DFT results

In2Al2BAs5 (11-20) (R3m, rhombohedral) (8.0 Å thick film) was studied in HISS, where its ionization potential equals 5.68 eV.
Within DFT-LDA, Si substituting for Se (site 1 of 2) in TaSe2 (Cm) (1 in 24) is found to have a DOS within ~0.4 eV of EF of 0.525 states/eV per atom.
La4Cu2O (I4/mmm, tetragonal) was studied in HSE, where its theoretical band gap equals 0.00 eV.
Within r²SCAN, NbSe (P-6m2) is found to have a stiffness matrix element C33 of 318.4 GPa, a stiffness matrix element C44 of 106.6 GPa, a νH of 0.268, a vL (polycrystal) of 5.851 km s⁻¹, a polycrystalline transverse sound velocity of 3.293 km s⁻¹ and a Debye temperature from elastic constants of 417.5 K.
K_Ba in ordered Ba0.5Sr0.5 (P63/mmc, hexagonal) (substitution level 1/18) was studied in r²SCAN, where its unit-cell parameter a equals 4.404 Å, its cell parameter along the c axis equals 14.50 Å, its average bond length at the dopant site (12 nearest neighbors) equals 4.426 Å and its ΔV/V (per-atom volumes) equals 0.417 %.
Within SG4, a neutral S vacancy (site 5 of 5) in a sheet of Pt3TeS5 (27-atom cell, from the pure elements) (remark: doubtful: it includes the strain energy of another functional's geometry) is found to have a defect formation enthalpy ΔHf of 2.29 eV.
Hf_Ca (site 1 of 3) in Ca6Si2O (P21/c, monoclinic) (substitution level 1/24) was studied in r2SCAN+D3(BJ)-ATM (remark: doubtful: it includes the strain energy of another functional's geometry), where its ΔE_sub equals 1.91 eV.
CuAl7 (P4/mmm, tetragonal) was studied in HSE (remark: doubtful), where its DOS within ~0.4 eV of EF equals 0.293 states/eV per atom.